tetragonal ScBiTe [P4/nmm, no. 129] by r²SCAN+rVV10 -> current spin polarisation (positive for majority spin) 0.00 %, rms Fermi velocity 6.87 10⁵ m/s, lowest Drude plasma frequency in any crystal direction 1.85 eV, ρλ product 15.8 10⁻¹⁶ Ω m², ρ × λ (best axis) 11.3 10⁻¹⁶ Ω m², ρλ figure of merit along the least favorable axis 74.8 10⁻¹⁶ Ω m²